First-principles data

According to r2SCAN+rVV10//rev-vdW-DF2, the reaction OH* → H* + O* on Mo(321) (remark: the same calculation in rev-vdW-DF2 missed its lab check) has an activation energy from the adsorbed reactant of 0.89 eV.
According to scalar-relativistic CCSD(T), a pair of neutral Zn and Sn atoms in vacuum (most stable electronic state found, E = 0 for the dissociated atoms) (remark: not checked against measurements) has an interaction potential at an internuclear distance of 1.4 Å of 27.49 eV, an interaction potential at an internuclear distance of 1.5 Å of 17.84 eV, an interaction potential at an internuclear distance of 1.6 Å of 11.54 eV, an interaction potential at an internuclear distance of 1.8 Å of 4.600 eV, an interaction potential at an internuclear distance of 2 Å of 1.496 eV and an interaction potential at an internuclear distance of 2.2 Å of 0.140 eV.
At the RPBE//rev-vdW-DF2 level, Ta(HN(CH3)2)N adsorbed on N-terminated ε-TaN(10-11) (remark: the same calculation in rev-vdW-DF2 missed its lab check) shows a ΔE_form (ref. Ta(s), CH4(g), NH3(g), H2(g)) of 1.16 eV.
According to BEEF-vdW on rescaled rev-vdW-DF2 geometries, substitutional In at a site 3.0 Å below the Ru(10-10) surface (remark: the same calculation in rev-vdW-DF2 missed its lab check on pure metals) has a ΔE_sub (In from InH3(g) − 3/2 H2(g), Ru to Ru(s)) of -0.82 eV and a seg. energy (ref. like site at depth 4.6 Å, negative favors this site) of 0.12 eV.
At the RPBE at r2SCAN's lattice level, the hydrogen-tin pair (H(i)–Sn(Ge)) in zinc-blende GeSi in F-43m, #216 (ordered alloy, q = -1, C3v) (remark: the cell may be too small) shows a length of the H–Si bond at the defect center in a supercell of 64 lattice sites with single-k-point sampling of 1.607 Å.
According to r2SCAN+rVV10 on rescaled r2SCAN geometries, interstitial H in Ta2AlC in P63/mmc (most stable site, H taken from H2 gas) (remark: not checked against measurements) has a heat of solution without zero-point correction of 0.34 eV and a heat of solution with the ZPE correction calculated in r2SCAN of 0.36 eV.
According to r2SCAN+rVV10, a free-standing (011) film of 8 cation layers cut from polar orthorhombic (Pca21) Hf0.5Zr0.5O2 (polar axis c, Hf and Zr in alternate planes, with 5 H2O taken up on each face per 37 Å² cell) (remark: not checked against measurements) has a separation of cation layers 1 and 2 (layer 1 at the face with positive polarization charge) of 1.620 Å, a separation of cation layers 2 and 3 (layer 1 at the face with positive polarization charge) of 1.865 Å, a separation of cation layers 3 and 4 (layer 1 at the face with positive polarization charge) of 1.773 Å, a separation of cation layers 4 and 5 (layer 1 at the face with positive polarization charge) of 1.830 Å, a separation of cation layers 5 and 6 (layer 1 at the face with positive polarization charge) of 1.775 Å and a separation of cation layers 6 and 7 (layer 1 at the face with positive polarization charge) of 1.787 Å.
According to B3LYP-D4/C-PCM with no outer waters, the aqueous [Mo(NH3)(OH)(H2O)4]²⁺ ion (octahedral quartet, three unpaired electrons) has a highest harmonic frequency of 3808 cm^-1.
According to ωB97X-D3(BJ), the transition state of the gas-phase protolysis WOCl4 + (CH3)2NNH2 → WO(CH3N(CH3)NH)Cl3 + HCl (reaction path with spin multiplicity 1) has a modulus of the imaginary frequency ω‡ of 847 cm^-1 and a net Hirshfeld charge on the first reactant moiety of -0.41 e.
According to DD-r2SCAN, a chromium atom occupying a gallium lattice site (Cr(Ga)) in beta-gallium sesquioxide in C2/m, #12 (Ga site in a shell of 6 O, mean radius 2.00 Å, charge states +2 and +1 with net moments of 1 μB and 2 μB respectively, the +2 state being metastable) (remark: may be a broken-symmetry spin state; such values missed their lab check) has a vertical emission energy for radiative capture of an electron by the defect in charge state +2 of 3.21 eV.
According to PBE0-D3(BJ) on r2SCAN+rVV10 geometries, one Ne atom in low-k organosilicate glass (SiCOH) with a 1:3 CH3:Si ratio (Si30C10O55H30 supercell) (min.-energy site, 1 cell, d(center–nearest atom) = 2.57 Å in pristine glass, min. contact d(Ne···H) = 2.65 Å) (remark: not checked against measurements; the glass is a bond-switching model) has a solution energy E_sol (gas-phase reference, negative = bound) of -0.05 eV.
At the r2SCAN+rVV10 level, HCl-adsorbed a-InGaZnO4 (12.0 HCl/nm², initially bare surface) (1.16 nm^2 surface supercell) (remark: a rebuilt layer, which a real surface needn't reach; one patch of a glass that a learned potential made) shows a mean Bader charge of added H bonded to 1 O of 0.62 e and a mean length of the H-O bonds formed by added H with O coordination number 1 of 0.984 Å.
According to r2SCAN-D4//PBE0-D3(BJ), the gas-phase reaction AlEt2Cl + H2O → AlEtCl(OH) + C2H6 (remark: not checked against measurements; the reactants first form a complex; the barrier from the reactants' complex may be much higher) has an enthalpy of activation, ΔH‡, at T = 298 K for a single step, with separated reactants as the zero of enthalpy of -34.0 kJ/mol.
According to ωB97X-D3(BJ), the product complex of the gas-phase protolysis IrF6 + HN(CH3)2 → Ir(N(CH3)2)F5 + HF (quartet state) has a hydrogen–fluorine distance for the bond that the reaction forms of 0.95 Å and a bond order (Mayer) of the H–F bond formed on going from reactants to products of 0.89.
At the RPBE//rev-vdW-DF2 level, Ir(acac)2(ad) + O(ad) → Ir(CH3C(O)CC(CH3)O)(acac)(ad) + OH(ad) on the (211) face of iridium (acac: acetylacetonate) (remark: this method puts whole depositions too far uphill) shows a ΔE_rxn (species adsorbed separately) of -0.42 eV.
At the r2SCAN+rVV10 level, pseudomorphic Co on Ag(100) (3 monolayers) shows an electronic work function (EWF) of 4.05 eV, a closest film–substrate contact to Ag, first film layer of 2.70 Å, an atoms-in-molecules (AIM) charge per atom of the first layer of 0.10 e, an abs(ms) per atom in the topmost layer, Hirshfeld partitioning of 1.97 μ_B and a surface d-band center vs. EF, top layer of -1.60 eV.